MgMo2O5 (Cmcm); r²SCAN+U; mass density: 4.89 g/cm3; E_compound − E_competing phases: 95 meV per atom
GaSi₃Ti₂ (Amm2, #38); r²SCAN; enthalpy of formation: -0.5 eV per atom
triclinic NbS₃, (001) slab; r²SCAN+rVV10; surface energy σ: 0.2 J m⁻²
O₄SnZr (Cmmm, #65), (100) slab; r²SCAN+rVV10; surface energy σ: 1.4 J m⁻²